Simulation summary

At the r2SCAN level, a Zn atom (neighbours O at 1.95, 1.98, 1.98 and 1.98 Å; nearest metal Zn at 2.96 Å; 3.92 Å from the defect) at an O vacancy (charge +1; the missing O was bonded to 2 Ga and 1 Zn; nearest metals Ga at 1.7 Å, Ga at 1.8 Å, Zn at 2.1 Å, Zn at 3.1 Å and Ga at 3.3 Å) in amorphous Ga-Zn oxide (Ga:Zn = 2:1) (remark: not checked against measurements; a learned potential made the glass; the isotropic part lacks core polarization; this form is never the stable one in HSE06) shows an isotropic ⁶⁷Zn hyperfine coupling of 20.8 MHz, a principal ⁶⁷Zn hyperfine value (smallest in size) of 19.8 MHz, a principal ⁶⁷Zn hyperfine value (middle in size) of 20.1 MHz and a principal ⁶⁷Zn hyperfine value (largest in size) of 22.6 MHz.

At the LAK on r2SCAN geometries level, a Zn atom (neighbours O at 1.89, 1.90, 2.03 and 2.04 Å; nearest metal In at 2.87 Å; 7.02 Å from the defect) at an O vacancy holding one H (charge 0; as H on metal; the missing O was bonded to 1 In, 1 Ga and 1 Zn; nearest metals In at 2.1 Å, Zn at 2.1 Å, Ga at 3.0 Å, Ga at 3.5 Å and Zn at 3.7 Å) in amorphous InGaZnO4 of low density (4.75 g/cm³) (remark: not checked against measurements; a learned potential made the glass; the isotropic part lacks core polarization; this form is never the stable one in HSE06) shows an isotropic ⁶⁷Zn hyperfine coupling of 3.1 MHz, a principal ⁶⁷Zn hyperfine value (smallest in size) of 1.7 MHz, a principal ⁶⁷Zn hyperfine value (middle in size) of 2.6 MHz and a principal ⁶⁷Zn hyperfine value (largest in size) of 5.0 MHz.